formula	space group	system	theory	electronic DOS in a window of about ±0.2 eV centered on the Fermi energy [states/eV per atom]
ReMoS3Se	P3m1	-1.5% uniaxial strain along [1-100]	rev-vdW-DF2	0.382